Calculated properties

Cs2KRhCl6 (Fm-3m), neutral Cs vacancy, 40-atom cell by DD-RSH-CAM (remark: doubtful: the k-mesh, or the interpolation on it, may be too coarse) → computed widest gap near the Fermi level 2.701 eV, computed gap between filled and empty levels 2.701 eV
beta-KP2SbSe6, neutral P monovacancy (site 2 of 2), supercell of 40 atoms by EV93 (remark: doubtful) → computed widest gap near the Fermi level 0.821 eV
Y2I3 (C2/m) by vdW-DF → computed widest gap near the Fermi level 0.569 eV, computed gap between filled and empty levels 0.569 eV
Al2TaNbO8 (C2) by DFT-HSE06 → computed widest gap near the Fermi level 4.387 eV, computed gap between filled and empty levels 4.387 eV